Formula	Space group	Theory	Volume [Å3/atom]
PbGeB2O6	R-3, no. 148	DFT (r2SCAN)	11